First-principles data

DFT-r2SCAN run on Au₈Zn₂Sn (C2/m) finished: distance between the nearest gold and zinc atoms = 2.57 Å, distance between the nearest gold and tin atoms = 2.85 Å
DFT-r2SCAN run on Mg₂ZrNb₃N₆ (C2/m) finished: Zr 4d PDOS at EF (states/eV/Zr atom) = 0.24, Nb 4d PDOS at EF (states/eV/Nb atom) = 0.80, N 2p PDOS at EF (states/eV/N atom) = 0.13
DFT-r2SCAN run on HfFeSi (Pnma) finished: volume = 14.9 Å3/atom
r2SCAN+U+rVV10 run on V₃O₇ (Pmmn) finished: mean Bader charge on vanadium atoms = 2.26 e, mean Bader charge on oxygen atoms = -0.97 e
DFT-r2SCAN run on LaMnNiSi₂ (I-4m2) finished: DOS at EF = 0.37 per eV per atom
DFT-r2SCAN run on Bi(SO₄)F (C2/m) finished: hole effective mass along a direction 10° from [101] = 1.2 m₀, mh* along b = 1.5 m₀, hole effective mass along a direction 9° from [10−1] = 11 m₀
DFT-r2SCAN run on Ba₂NiGa₇ (P-4m2) finished: unscreened plasma frequency = 3.99 eV, root-mean-square Fermi velocity = 5.00 ×10⁵ m/s, resistivity–mean free path product (ρλ) = 17.8 ×10⁻¹⁶ Ω m², ħω_p,min = 3.10 eV, largest principal value of ωp = 4.37 eV, ρ0λ along the best axis = 14.8 ×10⁻¹⁶ Ω m²
DFT-r2SCAN run on Y₃Mg₃Au₂Ga (P-62m) finished: EFG tensor eigenvalue Vzz for Y = 4.28 ×10²¹ V/m², EFG asymmetry (Y) = 0.19, EFG tensor eigenvalue Vzz for Mg = 0.73 ×10²¹ V/m², EFG asymmetry (Mg) = 0.16, absolute value of eQV_zz/h at the magnesium nucleus = 3.53 MHz, highest zero-field quadrupole resonance frequency of the Mg nuclei = 1.05 MHz
DFT-r2SCAN run on BaLaRh₂In₄ (Amm2) finished: unscreened plasma frequency = 3.35 eV, root-mean-square Fermi velocity = 5.29 ×10⁵ m/s, resistivity–mean free path product (ρλ) = 24.8 ×10⁻¹⁶ Ω m², ħω_p,min = 3.20 eV, largest principal value of ωp = 3.56 eV, ρ0λ along the best axis = 21.4 ×10⁻¹⁶ Ω m²
DFT-r2SCAN run on TiNi14Sn (P4/mmm) finished: DOS at the Fermi level (SOC included) = 1.14 per eV per atom
r2SCAN+rVV10 run on Mg4CdTe5 (P3m1) finished: electron effective mass = 0.25 m₀
r2SCAN+rVV10 run on Rb3Y3TiS8 (R-3m) finished: EFG tensor eigenvalue Vzz for Ti = 0.181 ×10²¹ V/m², EFG asymmetry (Ti) = 0.00, absolute value of eQV_zz/h at the titanium nucleus = 1.08 MHz, highest zero-field quadrupole resonance frequency of the Ti nuclei = 0.231 MHz
DFT-r2SCAN run on Y4GaCBi (Cmcm) finished: unscreened plasma frequency = 1.28 eV, root-mean-square Fermi velocity = 3.78 ×10⁵ m/s, resistivity–mean free path product (ρλ) = 120 ×10⁻¹⁶ Ω m², ħω_p,min = 1.07 eV, largest principal value of ωp = 1.59 eV, ρ0λ along the best axis = 90.6 ×10⁻¹⁶ Ω m²
DFT-r2SCAN run on GaV₂S₄ (Imm2) finished: ΘCW = -173 K
r2SCAN+rVV10 run on Rb₃NaAg₂Sb₂ (Pm) finished: calculated min. direct gap = 1.42 eV, calculated band gap including spin-orbit coupling = 1.23 eV
DFT-r2SCAN run on MnNi₃Ge₂ (P6₃/mmc) finished: heat of formation = -0.27 eV atom⁻¹
r2SCAN shifted to the HSE06 gap run on Ca₃Si₉B₃₆C (R3m) finished: calculated onset–gap separation (E_onset − E_gap) = 0.60 eV, direct absorption onset at α = 10 μm⁻¹ = 3.53 eV, 589 nm absorption coefficient due to k-conserving transitions = 0.00 per μm, theoretical maximum power conversion efficiency of a 0.5 μm thick solar cell from direct absorption = 4.0 %
DFT-r2SCAN run on Nb₃Se₄ (C2/m) (remark: metallic, and in good metals electrons carry most of the heat) finished: bulk-to-shear modulus ratio = 1.63, speed of sound (longitudinal) = 4.91 km s⁻¹, shear wave velocity = 2.85 km s⁻¹, average sound velocity = 3.16 km s⁻¹, ΘD = 344 K, glass limit of κ_lat = 0.79 W/mK
r2SCAN+rVV10 run on BaSnS₂ (P2₁/c) finished: occupation n_5p per Ba atom = 6.0, centre of gravity of the occupied Ba 5p states with respect to the top of the valence band = -12.46 eV, occupation n_5s per Sn atom = 1.7, centre of gravity of the occupied Sn 5s states with respect to the top of the valence band = -5.44 eV, occupation n_5p per Sn atom = 2.0, occupation n_3p per S atom = 5.0
DFT-r2SCAN run on Pu₃Si₂ (P2₁/c) finished: Pu 6d PDOS at EF (states/eV/Pu atom) = 0.27, Pu 5f PDOS at EF (states/eV/Pu atom) = 1.40, Si 3p PDOS at EF (states/eV/Si atom) = 0.11
DFT-r2SCAN run on CaRhSbO6 (P-31c) finished: absolute value of eQV_zz/h at the oxygen nucleus = 5.08 MHz, highest zero-field quadrupole resonance frequency of the O nuclei = 1.38 MHz
DFT-r2SCAN run on La₃NiSn₇ (Amm2) finished: average Bader volume per La atom = 23.9 Å³, average Bader volume per Ni atom = 16.3 Å³, average Bader volume per Sn atom = 29.5 Å³
DFT-r2SCAN run on Cs₃CeF₇ (Cm) finished: occupation n_2p per F atom = 5.6, centre of gravity of the occupied F 2p states with respect to the top of the valence band = -0.78 eV
r2SCAN+rVV10 run on BaBi₄O₆Cl₂ (I4/mmm) finished: Ba 5d PDOS at EF (states/eV/Ba atom) = 0.013, Bi 6s PDOS at EF (states/eV/Bi atom) = 0.002, Bi 6p PDOS at EF (states/eV/Bi atom) = 0.028, O 2p PDOS at EF (states/eV/O atom) = 0.14, Cl 3p PDOS at EF (states/eV/Cl atom) = 0.002